YIn2AlN4 (I-4), on the lattice of ScIn2AlN4 by r²SCAN => mean nearest-neighbor separation 1.980 angstrom, average Y-site bond length (4 nearest neighbors) 2.201 angstrom
Ir3Al5 (P2/m), on the lattice of Ag3Al5 by r²SCAN => mean nearest-neighbor separation 2.538 angstrom, average Ir-site bond length (12 nearest neighbors) 2.784 angstrom
Ag4Cd (Immm), on the lattice of Ag4Zn by r²SCAN => mean nearest-neighbor separation 2.851 angstrom, average Cd-site bond length (12 nearest neighbors) 2.878 angstrom
In2Ga5P3Bi4 (R3m), on the lattice of In2Ga5P3Sb4 by r²SCAN => mean nearest-neighbor separation 2.526 angstrom, average Bi-site bond length (4 nearest neighbors) 2.654 angstrom
delafossite AgAlO2 (R-3m), +1.5% biaxial strain in the (10-10) plane, other dimensions held by r²SCAN => mean nearest-neighbor separation 1.977 angstrom, shortest Ag–neighbor distance in the first coordination shell 2.146 angstrom, distance from silver to the furthest atom in its first coordination sphere 2.146 angstrom
vacancy-ordered double perovskite Rb2SnCl6, +2% uniaxial strain along [001], other dimensions held by r²SCAN => mean nearest-neighbor separation 2.706 angstrom, shortest Sn–neighbor distance in the first coordination shell 2.447 angstrom, distance from tin to the furthest atom in its first coordination sphere 2.456 angstrom
AlB3N3As (Cm), on the lattice of AlB3N3P by r²SCAN => mean nearest-neighbor separation 1.568 angstrom, average As-site bond length (3 nearest neighbors) 1.967 angstrom
Na2ZnSnCl6 (R3), on the lattice of Na2CdSnCl6 by r²SCAN => mean nearest-neighbor separation 2.570 angstrom, average Zn-site bond length (6 nearest neighbors) 2.564 angstrom
Pb2MgSnTe4 (R3m), on the lattice of Pb2CdSnTe4 by PBEsol => mean nearest-neighbor separation 3.111 angstrom, average Mg-site bond length (6 nearest neighbors) 3.016 angstrom
InAl5N4P2 (P3m1), on the lattice of GaAl5N4P2 by r²SCAN => mean nearest-neighbor separation 1.981 angstrom, average In-site bond length (4 nearest neighbors) 2.323 angstrom
YTiO (P4/nmm), on the lattice of ScTiO by r²SCAN => mean nearest-neighbor separation 2.240 angstrom, average Y-site bond length (5 nearest neighbors) 2.268 angstrom
Sr2SeH2 (I4/mmm), +4.5% shear strain between [110] and [001] by r²SCAN => mean nearest-neighbor separation 2.597 angstrom, shortest Se–neighbor distance in the first coordination shell 3.217 angstrom, distance from selenium to the furthest atom in its first coordination sphere 3.429 angstrom